compound	system	functional	remark	result
adlayer of CO on Al/Cu-terminated θ-CuAl2(101)	surface cell area 1.41 nm²	r²SCAN+rVV10//rev-vdW-DF2	not checked against measurements; the surface itself rearranges; at best metastable in rev-vdW-DF2	coverage-averaged adsorption energy at 14.9/nm², per adsorbate, negative when stable -0.66 eV
overlayer of CH3 on Al-terminated NiAl(100)	surface cell area 1.0 nm²	rev-vdW-DF2	not checked against measurements; a forced packing, past saturation	coverage-averaged adsorption energy at 12.1/nm², per adsorbate, negative when stable -1.84 eV
an adlayer of chd on Rh(100)	1.82 nm² cell, chd: 1,3-cyclohexadiene	optB88-vdW//rev-vdW-DF2	not checked against measurements	coverage-averaged adsorption energy at 0.6/nm², per adsorbate, negative when stable -2.61 eV; coverage-averaged adsorption energy at 1.7/nm², per adsorbate, negative when stable -2.50 eV; coverage-averaged adsorption energy at 2.2/nm², per adsorbate, negative when stable -2.44 eV; coverage-averaged adsorption energy at 2.8/nm², per adsorbate, negative when stable -2.27 eV
CO adsorbed on Al/Ru-terminated RuAl(110)	surface cell area 1.01 nm²	RPBE//rev-vdW-DF2	not checked against measurements	coverage-averaged adsorption energy at 11.8/nm², per adsorbate, negative when stable -1.23 eV; coverage-averaged adsorption energy at 12.8/nm², per adsorbate, negative when stable -1.05 eV